Computed values

Si3C [P-3m1] (+2% uniaxial strain along [11-20]) was studied in DFT (PBEsol), where its density of states within about 0.2 eV of the Fermi energy equals 0.198 states/eV per atom, its E_strained − E_unstrained equals 2.280 meV atom⁻¹ and its uniaxial tensile stress (negative in compression) equals 2.792 GPa.
Within DFT (r2SCAN), NbZn6Sn [P4/mmm] is found to have a density of states within about 0.2 eV of the Fermi energy of 0.380 states/eV per atom.
Within DFT (PBEsol), SnZr3 [P63/mmc, #194] is found to have a density of states within about 0.2 eV of the Fermi energy of 0.836 states/eV per atom.
dimanganese boride [I4/mcm, #140] (lattice fixed to that of Co2B) was studied in DFT (r2SCAN), where its density of states within about 0.2 eV of the Fermi energy equals 0.960 states/eV per atom.
MoN2Ti3 [Imm2, #44] was studied in DFT (r2SCAN) (remark: doubtful: the average over energy may be far from the value at the Fermi level itself, and can even change the other way), where its density of states within about 0.2 eV of the Fermi energy equals 0.665 states/eV per atom.
Zr3Cd [Pm-3m] was studied in PBEsol+SOC, where its density of states within about 0.2 eV of the Fermi energy equals 0.920 states/eV per atom and its Fermi-surface average of vF equals 2.879 10⁵ m/s.
RuNiMgGa [F-43m] (on the lattice of RuNiZnGa) was studied in rVV10, where its density of states within about 0.2 eV of the Fermi energy equals 0.414 states/eV per atom, its Fermi-surface average of vF equals 5.380 10⁵ m/s and its highest spin magnetic moment among all atomic sites equals 0.000 μ_B.
HfZr3Ag2 [P4mm] was studied in hybrid DFT (HSE06), where its density of states within about 0.2 eV of the Fermi energy equals 0.372 states/eV per atom, its Hill shear modulus equals 49.88 GPa, its Hill-averaged Young's modulus equals 129.6 GPa, its elastic stiffness c11 equals 178.7 GPa, its elastic stiffness c12 equals 55.68 GPa and its elastic stiffness c13 equals 88.91 GPa.